| Compound | Case | Functional | Remark | E_seg relative to the most stable site in bulk Ir (negative if bound) [eV] |
|---|---|---|---|---|
| interstitial O solute at the asymmetric 52.2° Σ75 (3 -4 0)/(2 -11 10) boundary in fcc Ir | site 68 of 132, sorted from most to least stable with an ML potential, 0.9 solute atoms nm⁻² | RPBE | not checked against measurements | -0.38 |